Simulation summary

Cd3Te2Se (Cc), (010) surface
functional: HSE06, as a correction to r²SCAN+rVV10
ionisation energy by HSE06: 5.87 eV
electron affinity by HSE06: 4.41 eV

ramsdellite manganese(IV) oxide(001) surface (Pnma, orthorhombic)
functional: HSE06, as a correction to r²SCAN+rVV10
ionisation energy by HSE06: 9.06 eV
electron affinity by HSE06 at the most stable face: 5.97 eV
experiment: MnO2 (β, P42/mnm): electron affinity 5.29 eV (pyrolytic, high vacuum after heat treatment)

MgZrO₃ (magnesium zirconium trioxide) (R3c, rhombohedral), (112̄0)-oriented surface, against: SiC
functional: HSE06, as a correction to r²SCAN
ionisation energy by HSE06: 8.20 eV
electron affinity by HSE06: 1.70 eV

Li₄GaAl₃Te₄Se₄(010) surface (P1, triclinic), against: water
functional: HSE06, as a correction to r²SCAN+rVV10
ionisation energy by HSE06: 6.19 eV
electron affinity by HSE06: 3.21 eV